## TiRu2Al3 (space group P4/mmm)
r²SCAN results
out-of-plane (c-axis) ρλ product: 19.79 10⁻¹⁶ Ω m²

## As4S3O (space group P1), -3% equibiaxial strain in (001)
PET-OMAD-S+D3(BJ) (machine-learned potential) results
energy relative to the unstrained structure: 10.09 meV per atom
avg. in-plane stress (+ = tension): -2.904 GPa

## Ti3ReNi2 (space group P4/mmm)
vdW-DF-cx results
DOS within ~0.2 eV of E_F: 1.064 states/eV per atom

## MgAuAgIn (space group F-43m), constrained to the MgIrAgIn lattice
GGA-PBEsol results
electron-phonon coupling constant λ: 0.330
300 K electron mean free path: 22.68 nm